Computed values

Task: estimate the transition-state theory on HSE06-D3(BJ)//r2SCAN+rVV10 result for the reaction [C6H6N]* + InMe3 → Me* + [C6H6N]InMe2 (InMe3 = trimethylindium) at a full inhibitor layer of aniline (bound by aniline + OH* → C6H6N* + H2O; 4.2 per nm²) on amorphous HfO2 surface bearing 6.7 OH groups per nm² (1.19 nm² slab cell, gas phase at 10 Pa) (remark: not checked against measurements; one patch of a glass that a learned potential made; with estimated vibrations).
Answer: log10 of the rate constant of the reaction from the adsorbed state in s⁻¹ (250 °C) -8.3